Calculated properties

crystal & space group & case & theory & EA [eV] \\
\hline
monoclinic Ga$_{4}$AlAs$_{5}$(010) & Cm & 6.0 Å film & r²SCAN & 4.80 \\